Compound & Space group & System & Method & Remark & Result \\
\hline
GaAlO$_3$ & #8 & Pb$_{Ga}$ defect (6-fold site), 1-in-6 replacement & PBEsol & - & net spin magnetic moment per cell 0.958 μB; maximum spin magnetic moment on a single atom 0.137 μB \\
lead dibromide (PbBr$_2$) & #164 & sheet, 1-layer slab & rev-vdW-DF2 & - & electron affinity (EA) 4.4 eV \\
HfLiGa & #187 & - & PBEsol & - & DOS within ~0.2 eV of E$_F$ 0.565 states/eV per atom; mean Fermi velocity ⟨v$_F$⟩ 3.578 10⁵ m/s \\
W$_2$Mo & #139 & (0 0 1) surface, 4.7 Å thick film & r2SCAN & - & vacuum work function 4.1 eV \\
zinc(II) chloride (ZnCl$_2$) & #166 & sheet, 4L & LDA & - & electron affinity (EA) 4.0 eV \\
NiAl & P213 & - & PBEsol & - & DOS within ~0.2 eV of E$_F$ 0.304 states/eV per atom \\
K$_3$NaTa$_2$Nb$_2$O$_{12}$ & #115 & - & PBE & doubtful: the cell and its end members may not have kept one structure & formation energy referenced to the Fm$\bar{3}$m phases of K$_2$TaNbO$_6$ and Na$_2$TaNbO$_6$ -0.082 meV atom⁻¹ \\
Ga$_3$AlN$_3$P & #156 & - & LDA & - & DOS within ~0.4 eV of E$_F$ 0.067 states/eV per atom \\